r²SCAN gives monoclinic Cu3AsTe2Se2 (C2) (+3% uniaxial deformation along [001], cell otherwise fixed) a density of states N(E) averaged over approximately EF ± 0.2 eV of 0.335 states/eV per atom, a strain energy of 5.454 meV/atom and a σ (uniaxial, tension positive) of 2.346 GPa.